First-principles data

rhombohedral BaTiO₃ (space group R3m), iron substitutional on barium (Fe_Ba); r2SCAN with HSE06 band edges (remark: further charges may be stable); unpaired-spin count for q = +2: 4; unpaired-spin count for q = 0: 4